Formula  Space group  Theory  GH [GPa]  E_Hill [GPa]  Single-crystal elastic constant C11 [GPa]  Single-crystal elastic constant C12 [GPa]  Single-crystal elastic constant C13 [GPa]  Single-crystal elastic constant C33 [GPa]
ordered Hf0.8Zr0.2N  I4/mmm, tetragonal  PET-MAD-S 1.6 (machine-learned potential)  131.8  330.9  389.2  205.1  82.69  510.0